With DFT (r2SCAN), we obtain for La3BiO6 (space group R-3) (remark: without LO-TO splitting) a top optical phonon of 513 cm⁻¹.
With DFT (r2SCAN), we obtain for CuAlSiSe4 (space group I-4) a vibrational free energy (50 K) of 37 meV/atom, a vibrational free energy (100 K) of 32 meV/atom, a vibrational free energy (200 K) of 14 meV/atom, a vibrational free energy (298 K) of -15 meV/atom, a vibrational free energy (600 K) of -145 meV/atom and a vibrational free energy (1000 K) of -376 meV/atom.